Computed values

Formula, Symmetry, Theory, Result
AgBiOS, Pcca, r²SCAN + spin-orbit coupling, spin splitting of the valence band 0.00 meV; valence-band spin-splitting constant 0.00 eV Å; conduction-electron spin splitting 0.00 meV; spin-splitting strength α in the conduction band 0.00 eV Å
LiSrTa2O6F, Imma, r²SCAN + spin-orbit coupling, spin splitting of the valence band 0.00 meV; valence-band spin-splitting constant 0.00 eV Å; conduction-electron spin splitting 0.00 meV; spin-splitting strength α in the conduction band 0.00 eV Å
Ba6PdSe5, C2/m, r²SCAN + spin-orbit coupling, spin splitting of the valence band 0.00 meV; valence-band spin-splitting constant 0.00 eV Å; conduction-electron spin splitting 0.00 meV; spin-splitting strength α in the conduction band 0.00 eV Å
BaMgSn, Pnma, r²SCAN + spin-orbit coupling, spin splitting of the valence band 0.00 meV; valence-band spin-splitting constant 0.00 eV Å; conduction-electron spin splitting 0.00 meV; spin-splitting strength α in the conduction band 0.00 eV Å
Ag8SiS6, Pmn21, r²SCAN + spin-orbit coupling, spin splitting of the valence band 74 meV; conduction-electron spin splitting 0.00 meV
C18H14Cl4N2O6, P-1, r²SCAN + spin-orbit coupling, spin splitting of the valence band 0.00 meV; valence-band spin-splitting constant 0.00 eV Å; conduction-electron spin splitting 0.00 meV; spin-splitting strength α in the conduction band 0.00 eV Å
SrCuTeF, P4/nmm, r²SCAN + spin-orbit coupling, spin splitting of the valence band 0.00 meV; valence-band spin-splitting constant 0.00 eV Å; conduction-electron spin splitting 0.00 meV; spin-splitting strength α in the conduction band 0.00 eV Å
KNaHfCl6, P-31c, r²SCAN + spin-orbit coupling, spin splitting of the valence band 0.00 meV; valence-band spin-splitting constant 0.00 eV Å; conduction-electron spin splitting 0.00 meV; spin-splitting strength α in the conduction band 0.00 eV Å
RbHg2BSe4, I222, r²SCAN + spin-orbit coupling, spin splitting of the valence band 32 meV; valence-band spin-splitting constant 0.30 eV Å; conduction-electron spin splitting 0.00 meV; spin-splitting strength α in the conduction band 0.18 eV Å
KHF, C2/m, r²SCAN + spin-orbit coupling, spin splitting of the valence band 0.00 meV; valence-band spin-splitting constant 0.00 eV Å; conduction-electron spin splitting 0.00 meV; spin-splitting strength α in the conduction band 0.00 eV Å
TeSe2O6, R3, r²SCAN + spin-orbit coupling, spin splitting of the valence band 6 meV; valence-band spin-splitting constant 0.19 eV Å; conduction-electron spin splitting 100 meV; spin-splitting strength α in the conduction band 0.65 eV Å
MgZn2(AsO4)2, P21/c, r²SCAN + spin-orbit coupling, spin splitting of the valence band 0.00 meV; valence-band spin-splitting constant 0.00 eV Å; conduction-electron spin splitting 0.00 meV; spin-splitting strength α in the conduction band 0.00 eV Å
Ac2GeI2, R-3m, r²SCAN + spin-orbit coupling, spin splitting of the valence band 0.00 meV; valence-band spin-splitting constant 0.00 eV Å; conduction-electron spin splitting 0.00 meV; spin-splitting strength α in the conduction band 0.00 eV Å
KNaCdO2, C2/m, r²SCAN + spin-orbit coupling, spin splitting of the valence band 0.00 meV; valence-band spin-splitting constant 0.00 eV Å; conduction-electron spin splitting 0.00 meV; spin-splitting strength α in the conduction band 0.00 eV Å
LiCaMnH8, I-4, r²SCAN + spin-orbit coupling, spin splitting of the valence band 4 meV; conduction-electron spin splitting 0.00 meV; spin-splitting strength α in the conduction band 0.05 eV Å
C5H8N6OS2, P-1, r²SCAN + spin-orbit coupling, spin splitting of the valence band 0.00 meV; valence-band spin-splitting constant 0.00 eV Å; conduction-electron spin splitting 0.00 meV; spin-splitting strength α in the conduction band 0.00 eV Å